Calculated properties

Formula & Symmetry & System & Method & Result \\
\hline
Zr$_{2}$Ni$_{2}$SnSb & I$\bar{4}$2d & Mössbauer hyperfine parameters of 121Sb & r2SCAN & isomer shift against InSb (Sb) 2.71 mm/s; quadrupole coupling (Sb) -0.57 mm/s; field gradient Vzz (Sb) 1.30 ×10²¹ V/m²; field gradient's asymmetry (Sb) 0.00 \\
MnNiSb$_{2}$ & P$\bar{3}$m1 & Mössbauer hyperfine parameters of 121Sb & r2SCAN & isomer shift against InSb (Sb) 0.00 mm/s; quadrupole coupling (Sb) -3.91 mm/s; field gradient Vzz (Sb) 8.93 ×10²¹ V/m²; field gradient's asymmetry (Sb) 0.00 \\
Mn2Sb2O7 & Fd-3m & 121Sb Mössbauer spectrum & r2SCAN & isomer shift against InSb (Sb) 8.90 mm/s; quadrupole coupling (Sb) -0.20 mm/s; field gradient Vzz (Sb) 0.45 ×10²¹ V/m²; field gradient's asymmetry (Sb) 0.01 \\
Ba3Pd6Sb2As & P-3m1 & 121Sb Mössbauer spectrum & r2SCAN+rVV10 & isomer shift against InSb (Sb) 0.77 mm/s; quadrupole coupling (Sb) 5.28 mm/s; field gradient Vzz (Sb) -12.0 ×10²¹ V/m²; field gradient's asymmetry (Sb) 0.00 \\
NiSnSb & Pmn2$_{1}$ & Mössbauer hyperfine parameters of 121Sb & r2SCAN & isomer shift against InSb (Sb) -0.67 mm/s; quadrupole coupling (Sb) 5.62 mm/s; field gradient Vzz (Sb) -12.8 ×10²¹ V/m²; field gradient's asymmetry (Sb) 0.36 \\
KBi$_{2}$SbO$_{6}$ & R3 & Mössbauer hyperfine parameters of 121Sb & r2SCAN & isomer shift against InSb (Sb) 7.37 mm/s; quadrupole coupling (Sb) -0.75 mm/s; field gradient Vzz (Sb) 1.70 ×10²¹ V/m²; field gradient's asymmetry (Sb) 0.00 \\
La$_{3}$SbTe$_{2}$ & P$\bar{3}$m1 & Mössbauer hyperfine parameters of 121Sb & r2SCAN+rVV10 & isomer shift against InSb (Sb) 1.21 mm/s; quadrupole coupling (Sb) -0.69 mm/s; field gradient Vzz (Sb) 1.58 ×10²¹ V/m²; field gradient's asymmetry (Sb) 0.00 \\
half-Heusler ThRhSb & - & Mössbauer hyperfine parameters of 121Sb & r2SCAN+rVV10 & isomer shift against InSb (Sb) 1.37 mm/s; quadrupole coupling (Sb) 0.00 mm/s \\